{"compound": "Hf2AgS4", "space_group": "Fd-3m, no. 227", "method": "r2SCAN", "a [Å]": 10.64}
{"compound": "CdZn5O6", "space_group": "C222, no. 21", "system": "N substitutional on O (next to 1 Cd and 3 Zn), on 1 of 12 sublattice sites", "method": "r2SCAN", "a [Å]": 4.628, "unit cell dimension b [Å]": 13.89, "cell length c [Å]": 4.653, "avg. dopant–NN distance (4 neighbors) [Å]": 2.019, "per-atom volume change ΔV/V0 [%]": 0.156}
{"compound": "Zr5Si4", "space_group": "P6_3/mcm, no. 193", "system": "Ge substitutional on Si (13-fold site), on 1 of 16 sublattice sites", "method": "r2SCAN", "a [Å]": 8.230, "cell length c [Å]": 5.652, "avg. dopant–NN distance (13 neighbors) [Å]": 3.076, "per-atom volume change ΔV/V0 [%]": 0.230}
{"compound": "Ta4Al5", "space_group": "I4/mmm, no. 139", "system": "Zn substitutional on Al (next to 8 Al and 4 Ta), on 1 of 15 sublattice sites", "method": "r2SCAN", "a [Å]": 8.840, "cell length c [Å]": 3.754, "avg. dopant–NN distance (12 neighbors) [Å]": 2.828, "per-atom volume change ΔV/V0 [%]": -0.206}